First-principles data

compound  space group  case  method  remark  result
intermediate of the gas-phase reaction HN(CH3)2 + Si(OH)3(Si(OH)3) → SiH(OH)3 + Si(OH)3(N(CH3)2)  -  singlet, whose only reacting bonds are the old H-N and the new Si-N; second reactant: a molecular model of an oxygen vacancy, which is an Si-Si bond; surface modeled: silica  ωB97X-D3(BJ)  -  S − ΣS(free reactants) at 298 K, 1 bar -181.9 J/(mol K); Hirshfeld charge of the first reactant fragment 0.30 e
magnesium oxide (MgO)  #225  Zr_Mg center, 1E20 defects/cc, defect charge +2, free-carrier scattering off  r²SCAN + T-matrix and Boltzmann transport  this method missed its lab check on dopants that give free carriers  average phonon-defect scattering rate at 2 THz due to the mass difference only 0.95 ns⁻¹; average phonon-defect scattering rate at 3 THz due to the mass difference only 8.8 ns⁻¹; average phonon-defect scattering rate at 4 THz due to the mass difference only 89 ns⁻¹; average phonon-defect scattering rate at 6 THz due to the mass difference only 110 ns⁻¹; average phonon-defect scattering rate at 8 THz due to the mass difference only 32 ns⁻¹; average phonon-defect scattering rate at 12 THz due to the mass difference only 20 ns⁻¹
monoclinic zirconium dioxide  -  Sn_Zr center, defect charge of 0  DFT-r2SCAN  such values missed their lab check  initial-state ΔBE(O 1s) vs. defect-free crystal (single atom at r = 2.0 Å from defect center) 0.09 eV; O 1s BE shift vs. the defect-free crystal in the initial-state approximation (single atom 2.1 Å from the defect centre, 3rd highest in value of 3 environments at this distance) 0.00 eV; mean initial-state O 1s binding energy shift from the pristine crystal for 2 atoms at 2.1 Å from the defect centre, 2nd highest in value of 3 inequivalent sets there 0.07 eV; initial-state O 1s BE shift vs. pristine bulk (one atom at 2.1 Å from the defect center, highest-valued of 3 distinct environments there) 0.20 eV; initial-state ΔBE(O 1s) vs. defect-free crystal (single atom at r = 2.2 Å from defect center) 0.11 eV; initial-state ΔBE(O 1s) vs. defect-free crystal (single atom at r = 2.4 Å from defect center) -0.24 eV
amorphous InGaZnO4 (cooled at 270 K/ps)  -  O atom (bonded to 1 In and 2 Ga at 1.82 to 2.12 Å), defect-free, quenched sample 2  DFT-r2SCAN  such values missed their lab check; a learned potential made the glass  C_Q(¹⁷O) 4.59 MHz; η (EFG) 0.88
Pb on Pd's site in amorphous Pd78Cu6Si16  -  mean over sites  DFT-r2SCAN  not checked against measurements; a learned potential made the glass  E_sub (vs. bulk Pb and bulk Pd) 0.51 eV
a-Zr2Al2O7  -  reaction Al-O + NH3 → Al-NH2 + H-O of one molecule with one Al-O bond, at one 1.83 Å bond picked for a low transition state, with the attacked Al bonded to 5 O, and the leaving O to 2 Al and 1 Zr at angles of 111° and 127° to the bond, with the molecule beside it, before it reacts  r²SCAN+rVV10  a learned potential made the glass  net Bader charge of the aluminum atom under attack 2.51 e; net atomic charge of the leaving O from Bader analysis -1.52 e; partial charge (Bader) on the molecule's N -1.41 e; QTAIM charge of the transferred H atom 0.44 e
Pt2ScSi  #63  r²SCAN geometry, a < c < b setting  r²SCAN with spin–orbit coupling + Boltzmann transport with a constant mean free path  the same calculation in r2SCAN missed its lab check; so anisotropic that a polycrystal's value can lie far from the mean  n_H(295 K) from the magnitude of the mean Hall coefficient 13.6 ×10²² cm⁻³; ratio of Hall mobility to mean free path (in nm) at 295 K 0.199 cm² V⁻¹ s⁻¹
the gas-phase dissociative ionization e⁻ + MoI3 → MoI2⁺ + I + 2 e⁻  -  -  PBE0-D3(BJ)//ωB97X-D3(BJ)  not checked against measurements; includes a large, rough spin-orbit shift  thermodynamic threshold (T = 0 K) 10.73 eV
OH-terminated α-cristobalite SiO2(101) with 4.9 single Si-OH groups per nm²  -  band of the bend of OH bonded to Si (mixed with the motion of the slab's own bonds; Si-O stretch of OH bonded to Si; 2 modes per cell) at the reacting site before the step O-H* + GaMe3 → O-GaMe2* + CH4, 1.6 nm² supercell  r²SCAN+rVV10  not checked against measurements  IR intensity per cell with the field normal to the surface 2.3 km/mol
amorphous multicomponent oxide with In, Ga and Zn cations in a mole ratio of 2:2:1  -  O atom (bonded to 2 In and 2 Zn; 3.15 Å from the defect) at interstitial H (charge -1; as H on metal; nearest metals In at 1.9 Å, In at 1.9 Å, Zn at 3.0 Å, Ga at 3.3 Å and In at 3.4 Å)  DFT-r2SCAN  not checked against measurements; a learned potential made the glass; usually not the lowest form at this charge; without the cell's charged background, about 0.2 eV higher per unit of positive charge; with the core hole its sign may differ  initial-state O 1s core-level binding energy shift relative to the O average in the defect-free film -0.23 eV; O 1s BE shift (initial state only, same atom, defective minus pristine) -0.06 eV
reaction of HCl with WO2(OH)–OWO2OH (model compound for WO3) that cleaves the W–O linkage in aqueous solution  -  via initial addition of the incoming ligand to the metal, 1 M etchant as a preformed complex, 3 added explicit waters  ωB97M-V/C-PCM//B3LYP-D4  this method missed its lab check; rough, as its top isn't a saddle; the metal has fewer neighbors than in many solids, so may react far more easily than its film; the metal may hold too few waters; ωB97M-V's barriers on metals are below measured ones; forms with a further bridge, which can be much lower, were left out  maximum Gibbs energy rise from the reactants or any minimum to a later transition state at 25 °C 60.9 kJ mol⁻¹; log10 k (Eyring, per bond, k in s⁻¹, 25 °C, 1 M preassociated etchant) 2.1
a free-standing (101) film of 2 cation layers cut from tetragonal (P42/nmc) HfO2  -  indexed on a 3.6 × 3.6 × 5.2 Å cell, bare  r²SCAN+rVV10  not checked against measurements  surface stress along the 7.13 Å cell edge (tensile positive) 6.12 N/m; surface stress τ transverse to the 7.13 Å unit-cell edge (τ > 0 tensile) 5.89 N/m; absolute in-plane shear surface stress parallel to the 7.13 Å cell edge 0.01 N/m
gaseous InMe(NH2)2  -  name: diamido(methyl)indium  ωB97M-V//ωB97X-D3(BJ)  not checked against measurements  vertical IP 8.79 eV; AEA 0.26 eV; vertical detachment energy of the anion 1.08 eV
baddeleyite-type (P21/c) HfO2 with 12.5% W substitution and 6.25% charge-compensating vacancies, both as a share of cation sites  -  relaxed lattice parameters and positions (zero stress), one Hf26W4O64 SQS, no configurational averaging  DFT (LDA)  not checked against measurements  energy relative to the polar orthorhombic Pca2_1 phase -62.4 meV per formula unit
Ti3AlC(001)–amorphous HfO2–Ti3AlC(001) junction  -  Al atom (bonded to 8 Ti at 2.75 to 3.11 Å and 2 Hf at 3.01 to 3.22 Å; in the electrode's outer plane) in a stack  r²SCAN ΔSCF  atoms' shifts narrowly missed their lab check; one small model of the interface; the stack's own moments are left out  Al 2p BE (vs. E_F, calibrated to one measured line) 71.90 eV
deprotonation of C2H4N3⁺ to C2H3N3 and H⁺ in aqueous solution  -  ligand, in any protonation state: 1,2,3-triazole  LC-ωPBE-D3(BJ)/SMD//B3LYP-D4 with no outer waters and a literature proton hydration energy  the same calculation in ωB97M-V/SMD missed its lab check; the method's mean absolute error on like measurements is 3.8 log units  pKa (25 °C) 0.8
indium arsenide (InAs)  #216  intrinsic stacking fault (ISF) on (111), short supercell  DFT-r2SCAN  -  expansion normal to the fault plane 0.02 angstrom
bare Ru(0001)  -  reaction Ru(tmm)(CO)3 → Ru(tmm)(CO)2* + CO* (Ru(tmm)(CO)3 = tricarbonyl(trimethylenemethane)ruthenium) at a full inhibitor layer of benzaldehyde (bound by benzaldehyde → C7H5O* + ½ H2; 2.5 per nm²), less one molecule per cell,, 1.57 nm² cell, gas at 10 Pa  transition-state theory on rev-vdW-DF2//r²SCAN+rVV10  not checked against measurements; from a constrained structure, not a true saddle; the inhibitors move aside, over an unknown barrier; the rate leaves out the wait in a deeper state, so may be far too fast; the top may be a constrained point on the way into the layer; with estimated vibrations  log₁₀ of the net reaction rate per surface site (s⁻¹) at 150 °C, side reactions ignored -1.5; log₁₀ of the net reaction rate per surface site (s⁻¹) at 250 °C, side reactions ignored -1.5; log₁₀ of the net reaction rate per surface site (s⁻¹) at 350 °C, side reactions ignored -1.5
otherwise clean Ge(001)-2×1 with in-plane strain ε∥ = +1.5%  -  reaction SiH2* → SiH* + H* (decomposition of an adsorbed fragment; the group's H moves to a surface Ge atom that is bonded to its site) bridging neighbouring atoms of two dimers in one row (Ge and Ge), surface cell area 2.64 nm²  r²SCAN+rVV10  a state with two lone dangling bonds may have a lower, spin-polarized form  ZPE correction to the reaction energy -0.03 eV
gas-phase EI fragmentation pathway AsH(OH) + e⁻ → As(OH) + H⁺ + 2e⁻  -  -  r²SCAN-D4//ωB97X-D3(BJ)  not checked against measurements  thermodynamic threshold (T = 0 K) 16.42 eV
amorphous multicomponent oxide with In, Ga and Zn cations in a mole ratio of 10:1:1  -  In atom (bonded to 5 O; 2.95 Å from the defect) at interstitial H (charge -1; as H on metal; nearest metals In at 1.8 Å, In at 2.1 Å, In at 2.9 Å, In at 2.9 Å and In at 3.2 Å)  DFT-r2SCAN  such values missed their lab check, which had only other elements; a learned potential made the glass; usually not the lowest form at this charge  ¹¹⁵In nuclear quadrupole coupling constant (C_Q) 145 MHz; η (EFG) 0.86
dissociation of adsorbed Si3H8 into adsorbed SiH3SiH2 and SiH3 on the Si-terminated CoSi2(111) surface  -  -  RPBE//rev-vdW-DF2  an adsorbed state has a lower form, perhaps behind a barrier; the reactant is unbound in this method, so this means little  energy barrier for the surface reaction from the adsorbed initial state 0.97 eV
gas-phase dissociation Hf(MeCp)(NMe2)2⁻ → Hf(NMe2)2⁻ + MeCp  -  -  ωB97M-V//ωB97X-D3(BJ)  not checked against measurements; more diffuse functions might bind the anion more  D(0 K) 4.22 eV
oxidation of the Si-Si linkage in Si(OH)3-SiH3 (a molecular model of silicon) in aqueous media with H2O2 as the oxidant  -  multistep oxidation in 1 M etchant with 2 extra explicit solvent waters  LC-ωPBE-D3(BJ)/SMD//B3LYP-D4  this method missed its lab check  maximum Gibbs energy rise from the reactants or any minimum to a later transition state at 25 °C 113.5 kJ mol⁻¹; log10 of the per-bond transition state theory rate in s⁻¹ at 25 °C in 1 M etchant -7.1